monoclinic hafnium oxide, Pd substituting for Hf (Pd_Hf), charge +1, spin 1/2, about C1 symmetry, nucleus: Pd with 6 O at 1.94 to 2.11 Å, part of the defect, 2.01 Å from the atom with the most spin; DD-PBE0 on HSE06 geometries (remark: transition-metal guests' couplings missed their lab check; the orbital term is left out, and may be large); axial term (A∥ − a)/2 of the hyperfine interaction with the palladium-105 nucleus: 4.05 MHz
NH2 adsorbed on the Mo(110) surface with 2.3 preadsorbed EtCp ligands per nm², surface cell area 1.75 nm²; rev-vdW-DF2 (remark: this method missed its lab check on clean surfaces); formation energy with NH3(g) and H2(g) as reference states: -0.94 eV